1. Cu2Au3Sb [Cmmm]: r2SCAN lowest optical phonon at the zone centre (negative if imaginary) 11.23 cm⁻¹
2. ordered Cd0.2Zn0.8O [I4/mmm]: SevenNet-0 (machine-learned potential) lowest optical phonon at the zone centre (negative if imaginary) 66.45 cm⁻¹
3. Ru2Co2Ni [I4mm]: PBEsol lowest optical phonon at the zone centre (negative if imaginary) 118.7 cm⁻¹
4. C6H2I4 [P2_1/c]: rVV10 lowest optical phonon at the zone centre (negative if imaginary) 21.43 cm⁻¹
5. B4P3As [R3m]: GFN1-xTB (tight binding) lowest optical phonon at the zone centre (negative if imaginary) 127.4 cm⁻¹
6. In5AlP3Sb3 [Amm2]: MACE-MPA-0 (machine-learned potential) lowest optical phonon at the zone centre (negative if imaginary) 19.86 cm⁻¹
7. ordered In0.8Ga0.2N [I-4]: PET-OMat-S (machine-learned potential) lowest optical phonon at the zone centre (negative if imaginary) 119.2 cm⁻¹
8. LuScGe2O7 [C2]: PBEsol lowest optical phonon at the zone centre (negative if imaginary) 70.94 cm⁻¹
9. CsNaTlPO4 [I-4]: MACE-MPA-0 (machine-learned potential) lowest optical phonon at the zone centre (negative if imaginary) -53.84 cm⁻¹
10. Ti2SiPTe2 [P-4m2]: LDA lowest optical phonon at the zone centre (negative if imaginary) 74.03 cm⁻¹
11. Ge2N2O [Cmc2_1], +1% [010] uniaxial strain: PBEsol lowest optical phonon at the zone centre (negative if imaginary) 138.3 cm⁻¹, mean electronic relative permittivity 4.100, long-wavelength refractive index (mean over directions) 2.025; vs expt.: Ge2N2O (phase not stated): refractive index = 1.8 (film, GeO2 layer nitrided by long ammonia anneal)
12. Ta5Mn4Fe [P4/mmm]: PET-OMat-S (machine-learned potential) lowest optical phonon at the zone centre (negative if imaginary) 51.99 cm⁻¹